Calculated properties

crystal	space group	case	functional	ΔE_sub [eV]
TiHfSr₂O₆	C2/m	Ta substitutional on Ti (Ta_Ti), substitution level 1/4	GGA-PBEsol	1.10